Computed values

crystal, space group, case, functional, remark, result
HNMe2 adsorbed on bare NiO(100), -, "coverage 0.73 per nm², intact", RPBE-D3//r2SCAN+rVV10, not checked against measurements; no Hubbard U, "electronic adsorption energy ΔE_ads, exothermic negative -1.23 eV"
diamond cubic Si, #227, "S(Si)–Hᵢ, charge 0, spin 1/2, about C3v symmetry, nucleus: Si with 4 Si at 2.36 to 2.37 Å, 5.91 Å from the atom with the most spin, mean of 6 alike", HSE06, the cell is far too small for this state; the isotropic part lacks core polarization, A_iso(²⁹Si) -16.6 MHz; anisotropic ²⁹Si hyperfine constant b (A∥ = a + 2b) -0.57 MHz